r2SCAN+rVV10 gives amorphous Si62N32H6 at 2.383 g/cm³ (remark: a learned potential made the glass; this method failed its lab check; its conductivities tend to be low) a κ at 300 K in the Allen-Feldman model of 0.805 W m⁻¹ K⁻¹ and a thermal diffusivity at 300 K of 0.457 mm²/s.